Task: estimate the r²SCAN result for the (100) face of AsF$_2$ORb (P2$_1$2$_1$2$_1$) (remark: perhaps lowered by a distortion).
Answer: surface energy 0.23 J/m²

Q: What does r²SCAN give for MgN$_4$Sc$_2$Ti (P4/mmm)?
A: The formation energy is -1.78 eV per atom.

Q: What does r²SCAN give for K$_5$O (Pmmn)?
A: The ratio of the second-greatest to the greatest of the three principal plasma energies is 0.83, the share of sunlight that a flat surface absorbs is 38 %, the transmittance of daylight through a film 10 nm thick is 91 %, the plasmonic quality −ε1/ε2 at 633 nm is 2.22, the reflectance at 633 nm is 66 % and the contrast of the reflectance between polarisations at 633 nm is 8 points.

Task: estimate the r²SCAN result for mercury pyroantimonate (C2/c).
Answer: computed band gap 0.67 eV

Task: estimate the rev-vdW-DF2 result for AlTa4Te4 (Pbam).
Answer: volume 26.1 Å³ per atom

Q: What does r²SCAN give for the (100) face of Fe$_3$Zn (Fm-3m)?
A: The surface energy is 2.10 J/m².

Task: estimate the r²SCAN result for InNbS2 (P-6m2).
Answer: bulk modulus 57 GPa

Q: What does r2SCAN+rVV10 give for GaH$_2$O$_4$V (C2/m)?
A: The volume is 8.9 Å³ per atom.

Q: What does r²SCAN give for the (01-11) surface of CaInSi (P3m1)?
A: The surface energy is 0.54 J/m².

Q: What does r²SCAN give for Nb4MoC5 (R-3m)?
A: The bulk modulus is 318 GPa.

Task: estimate the r²SCAN result for Mg$_2$ScY (R-3m) (remark: the magnetic order is undecided).
Answer: magnetic moment 0.00 μB per atom

Task: estimate the r2SCAN+rVV10 result for the (10-11) surface of RaTiS3 (P63/mmc).
Answer: surface energy 0.61 J/m²